Simulation summary

Calculations on orthorhombic Al₇N₈Y (space group Cmmm, #65) with PBEsol yield a calculated electronic band gap of 3.11 eV. Calculations on L12 TiPt3 (space group Pm-3m) (-2.4% biaxial strain in the (001) plane) with LDA yield a calculated electronic band gap of 0.00 eV. Calculations on hexagonal AlInO₃ (space group P6₃/mmc, #194) with GW (G₀W₀@PBEsol) yield a calculated electronic band gap of 4.10 eV. Calculations on rhombohedral GeSSeSn (space group R3m, #160) with HSE06 yield a calculated electronic band gap of 0.31 eV. With PBE0, we obtain for α-quartz-type FePO4 (space group P3121) (-0.5% biaxial strain in the (11-20) plane) (remark: not the ground state) a calculated electronic band gap of 4.79 eV. Calculations on C54 titanium disilicide (at a pressure of 5 GPa) with r²SCAN yield a calculated electronic band gap of 0.00 eV. Experimentally, TiSi2 (face-centred orthorhombic, Fddd) at ambient pressure has a band gap of 0 eV (a metal, no gap). With r²SCAN, we obtain for normal spinel Mg2SnO4 (space group Fd-3m) (at 10 GPa) a calculated electronic band gap of 2.99 eV. Calculations on monoclinic AlAs₄GaIn₂ (space group Cm, #8) with GW (G₀W₀@PBE) yield a calculated electronic band gap of 0.96 eV. Calculations on hexagonal BaCdPt (space group P-6m2, #187) with TPSS yield a calculated electronic band gap of 0.00 eV. Calculations on orthorhombic Ge₂Nb₃Si₂Zr (space group Pmm2, #25) with r²SCAN yield a calculated electronic band gap of 0.00 eV. Calculations on monoclinic Ag₅Ba₂LaS₆ (space group C2/m, #12) (+1.2% (001) biaxial strain) with HSE06@PBE yield a calculated electronic band gap of 2.42 eV. With PBEsol, we obtain for Na3As-type trisodium antimonide (at a pressure of 4 GPa) a calculated electronic band gap of 0.80 eV. Measurements on Na3Sb (hexagonal, Na3As type, P63/mmc) find a band gap of 1.1 eV (n-type). Calculations on a sheet of HfSSe with PBEsol yield a calculated electronic band gap of 0.64 eV. Calculations on hexagonal MgNa₂Sn (space group P6₃/mmc, #194) with WC (remark: doubtful: so small a gap may close between the k-points) yield a calculated electronic band gap of 0.09 eV. Calculations on trigonal AlB₂P₃ (space group P3m1, #156) with PBE+D3(BJ) yield a calculated electronic band gap of 0.00 eV. With PW91, we obtain for a sheet of SnGeRhVTe6 (remark: doubtful: the gap is so narrow that the bands may be crossed or inverted) a calculated electronic band gap of 0.02 eV. Calculations on orthorhombic PdRb₂Te₂ (space group Immm, #71) (+3% (001) biaxial strain) with HSE06@PBE yield a calculated electronic band gap of 0.89 eV. With BLYP, we obtain for monoclinic Cl₂CuFV (space group C2/m, #12) (at a pressure of 1.5 GPa) a calculated electronic band gap of 0.49 eV. With r²SCAN, we obtain for monoclinic Cu₅In₃O₄ (space group Cm, #8) (at a pressure of 5 GPa) a calculated electronic band gap of 0.00 eV. Calculations on a nanosheet of vanadium(IV) sulfide (under an in-plane biaxial strain of +1%) with PBEsol+U yield a calculated electronic band gap of 0.49 eV. Calculations on monoclinic Cd₂Hg₃S₃Te₃Zn (space group Cm, #8) (-1% (001) biaxial strain) with r²SCAN yield a calculated electronic band gap of 0.00 eV. With HSE06@PBE, we obtain for tetragonal NaNbO₆Sb₂ (space group P4mm, #99) a calculated electronic band gap of 1.64 eV. Calculations on orthorhombic GeN₄PbSi (space group I2₁2₁2₁, #24) (in the SnGeSiN₄ lattice) with HSE06@PBE yield a calculated electronic band gap of 2.04 eV. Calculations on ZnTe (space group F-43m) with HSE06@PBE yield a calculated electronic band gap of 2.20 eV. Experimentally, ZnTe (F-43m) has a band gap of 2.25 eV (sphalerite, at Γ).